compound, space group, case, method, result
disodium cyanamide (Na2CN2), "I4/mmm, #139", -, r2SCAN, theoretical minimum direct band gap 3.48 eV
LaGaTe2, P21/m, (011) surface, r2SCAN, specific surface energy 0.39 J/m2
Ag2CdZn3Ga2Se8, "P1, #1", -, r2SCAN, mean atomic volume 24.5 Å³ per atom
Zr6CN5, "C2/m, #12", -, r2SCAN, B0 255 GPa
(110)-oriented PrNi2Bi2 surface, "P4/nmm, #129", nonmagnetic calculation, r2SCAN+rVV10, specific surface energy 1.02 J/m2
Zn2NiTa2O8, C2/c, -, r2SCAN+U, mass density 7.83 g cm⁻³; decomposition energy (negative if stable) 9 meV atom⁻¹
europium thiosilicate (Eu2SiS4), "P21/m, #11", -, r2SCAN, E_f -1.77 eV/atom
CsSn2(AsO4)3, "R-3, #148", -, HSE06, net magnetic moment μ 0.00 Bohr magnetons per atom
CaTiV(PO4)3, R3c, -, r2SCAN+U, B0 136 GPa
MgV4O10, P-1, -, r2SCAN+U, mass density 3.40 g cm⁻³; decomposition energy (negative if stable) 52 meV atom⁻¹
K2SrCdSb2, "Pmc21, #26", -, HSE06, theoretical minimum direct band gap 0.86 eV
cubic perovskite SrNbO3, -, -, G0W0 from r2SCAN, Fermi-level band narrowing in r2SCAN-based single-shot GW 9 %; occupied bandwidth from G₀W₀ on top of r²SCAN 1.06 eV; Z(EF) from r2SCAN-based G0W0 0.634